Calculated properties

formula; symmetry; case; theory; remark; result
4H-SiC; P6₃mc; complex formed by a missing silicon atom and a substitutional vanadium impurity at the silicon site, most stable geometry for each charge state; DFT (r2SCAN); "the spin is unsure; not checked against measurements"; "relaxation volume of the defect with charge -2, electron chemical potential at the VBM 4.6 Å^3; charge-state -2 relaxation volume, Fermi level pinned to the conduction band edge 3.9 Å^3; strain derivative of the defect formation energy, dE_f/dε, for biaxial tension in the (001) plane, q = -2, EF at the VBM -136 meV/%; lowest slope of formation energy vs. tensile strain among defect orientations, uniaxial stress along [100], charge -2, Fermi level at the valence band maximum -76 meV/%; upper limit over orientations of the formation energy vs. tensile strain slope, uniaxial stress along [100], charge -2, Fermi energy at the valence band edge -36 meV/%"
alpha-Al₂O₃; -; complex formed by a substitutional silicon impurity at the aluminum site and a substitutional germanium impurity at the aluminum site, most stable geometry for each charge state; hybrid DFT (HSE06); not checked against measurements; "relaxation volume of the defect with charge -2, electron chemical potential at the VBM 24.0 Å^3; charge-state -2 relaxation volume, Fermi level pinned to the conduction band edge 7.6 Å^3; strain derivative of the defect formation energy, dE_f/dε, for biaxial tension in the (001) plane, q = -2, EF at the VBM -833 meV/%; strain derivative of the defect formation energy under uniaxial tension along [100], charge state -2, Fermi level at the VBM -292 meV/%"